V16Cd8C11 (P2/m, monoclinic), (001) surface plane by the study of adsorption in HSE06 (starting from r2SCAN's structures) -> O adsorption energy (HSE06) 1.78 eV
Ta3V6Hg2B16 (R-3m, rhombohedral), (0001) surface plane by the study of adsorption in HSE06 (starting from r2SCAN's structures) -> O adsorption energy (HSE06) 2.58 eV
Ta2Ge2C (P63/mmc), (0001) surface, slab: large by the study of adsorption in HSE06 (starting from r2SCAN's structures) -> O adsorption energy (HSE06) 0.13 eV
Mg2CdZn2Te5 (I-4m2), (1110) surface by the study of adsorption in HSE06 (starting from r2SCAN+rVV10's structures) -> O adsorption energy (HSE06) 1.03 eV, S adsorption energy (HSE06) 0.35 eV, difference in adsorption energies (O minus S) at the HSE06 level 0.68 eV
TiPd4Zn3 (P21/m, monoclinic), (001) surface plane, slab: large by the study of adsorption in HSE06 (starting from r2SCAN's structures) -> O adsorption energy (HSE06) 1.21 eV, HSE06 adsorption energy of CO -0.84 eV, atomic oxygen adsorption energy minus CO adsorption energy with the HSE06 hybrid functional 2.05 eV
HgCd3Te2Se2 (Pmn21, orthorhombic), (010) surface plane by the study of adsorption in HSE06 (starting from r2SCAN+rVV10's structures) -> O adsorption energy (HSE06) 2.53 eV, S adsorption energy (HSE06) 0.83 eV, difference in adsorption energies (O minus S) at the HSE06 level 1.70 eV
TaAg6Al2 (I4/mmm, tetragonal), (109) surface plane by the study of adsorption in HSE06 (starting from r2SCAN's structures) -> O adsorption energy (HSE06) -1.76 eV